DFT results

Compound & Case & Functional & Remark & Result \\
\hline
reaction IrCp(CO)2* + O* → Ir(cyclo[CCHCHCHCH])(CO)2* + OH* on Ir(111) precovered with 5.0 O per nm² & surface cell area 1.61 nm² & harmonic transition-state theory on r2SCAN+rVV10//rev-vdW-DF2 & the same calculation in rev-vdW-DF2 missed its lab check on clean surfaces' barriers; an adsorbate's ring lies on the surface, and has nearly left its metal; may be too fast, as any rise to the separated fragments isn't counted & log10 of the forward rate constant in s⁻¹ (200 °C, per site at unit coverages) 1.5; log10 of the forward rate constant in s⁻¹ (300 °C, per site at unit coverages) 3.7; log10 of the forward rate constant in s⁻¹ (400 °C, per site at unit coverages) 5.2 \\
RhCl(CO)2* → RhCl(CO)* + CO* on CH3CH(CH2)CH3-precovered (3.0 nm⁻²) Al/Rh-terminated RhAl(110) & surface cell area 1.01 nm² & harmonic transition-state theory on optB88-vdW//rev-vdW-DF2 & the same calculation in rev-vdW-DF2 missed its lab check on clean surfaces' barriers; may be too fast, as any rise to the separated fragments isn't counted & log10 of the forward rate constant in s⁻¹ (200 °C) 10.1; log10 of the forward rate constant in s⁻¹ (300 °C) 10.7; log10 of the forward rate constant in s⁻¹ (400 °C) 11.1; log10 of the reaction probability per collision from the gas (300 °C, if the layer doesn't block it) 0.0 \\
reaction HI* → H* + I* on Ru(0001) precovered with 0.6 cymene per nm² & 1.59 nm² cell, cymene: p-cymene & harmonic transition-state theory on RPBE//rev-vdW-DF2 & an adsorbed state may be short-lived; the path may rise further; only an estimate, as no saddle converged & log10 of the forward rate constant in s⁻¹ (200 °C) 11.6; log10 of the forward rate constant in s⁻¹ (300 °C) 11.9; log10 of the forward rate constant in s⁻¹ (400 °C) 12.1 \\
the reaction SiH2Cl2* → SiH2Cl* + Cl* on Si-terminated MnP-type RhSi(011) (axes b < a < c) precovered with 12.6 Si per nm² & 1.58 nm² cell & harmonic transition-state theory on r2SCAN+rVV10//rev-vdW-DF2 & the same calculation in rev-vdW-DF2 missed its lab check on clean surfaces' barriers; the search may have missed a lower arrangement of the layer & log10 of the forward rate constant in s⁻¹ (200 °C) 5.6; log10 of the forward rate constant in s⁻¹ (300 °C) 6.7; log10 of the forward rate constant in s⁻¹ (400 °C) 7.5; log10 of the reaction probability per collision from the gas (300 °C) -5.6 \\
the reaction Ti(C6H6)2* → Ti(C6H6)* + C6H6* on Si-terminated C54-TiSi2(111) precovered with 5.5 I per nm² & 1.82 nm² cell & harmonic transition-state theory on rev-vdW-DF2 & this method missed its lab check on clean surfaces' barriers; DFT didn't follow the whole path; may be too fast, as any rise to the separated fragments isn't counted & log10 of the forward rate constant in s⁻¹ (200 °C) 9.3; log10 of the forward rate constant in s⁻¹ (300 °C) 9.9; log10 of the forward rate constant in s⁻¹ (400 °C) 10.4; log10 of the reaction probability per collision from the gas (300 °C, if the layer doesn't block it) 0.0 \\
Ni(CO)4* → Ni(CO)3* + CO* on N(CH3)2-precovered (2.6 nm⁻²) Ni/Si-terminated NiSi(111) & surface cell area 1.16 nm² & harmonic transition-state theory on r2SCAN+rVV10//rev-vdW-DF2 & the same calculation in rev-vdW-DF2 missed its lab check on clean surfaces' barriers; the layer rearranges into a higher form than its reference, and a lower one may exist; may be too fast, as any rise to the separated fragments isn't counted & log10 of the forward rate constant in s⁻¹ (200 °C) 9.1; log10 of the forward rate constant in s⁻¹ (300 °C) 9.2; log10 of the forward rate constant in s⁻¹ (400 °C) 9.2 \\
elementary step AlH3(N(CH3)3)(ads) → AlH2(N(CH3)3)(ads) + H(ads) on Mo(110) bearing a Cl precoverage of 8.0 nm⁻² & surface cell area 1.12 nm² & harmonic transition-state theory on optB88-vdW//rev-vdW-DF2 & the same calculation in rev-vdW-DF2 missed its lab check on clean surfaces' barriers; the layer rearranges into a higher form than its reference, and a lower one may exist; it may split as it lands; the barrier may be too high, as the path starts above the reactants' lowest state; the saddle has no imaginary mode on a rigid slab; may be too fast, as any rise to the separated fragments isn't counted & log10 of the forward rate constant in s⁻¹ (200 °C) 8.0; log10 of the forward rate constant in s⁻¹ (300 °C) 8.9; log10 of the forward rate constant in s⁻¹ (400 °C) 9.5 \\
reaction Al(Me-amd)I* → Al(Me-amd)* + I* on Al/Cu-terminated θ-CuAl2(101) & Me-amd: N,N'-dimethylacetamidinate & harmonic transition-state theory on r2SCAN+rVV10//rev-vdW-DF2 & the same calculation in rev-vdW-DF2 missed its lab check on barriers & log10 of the forward rate constant in s⁻¹ (200 °C) 11.7; log10 of the forward rate constant in s⁻¹ (300 °C) 12.1; log10 of the forward rate constant in s⁻¹ (400 °C) 12.4; log10 of the backward rate constant in s⁻¹ (300 °C, per site at unit coverages) 10.6 \\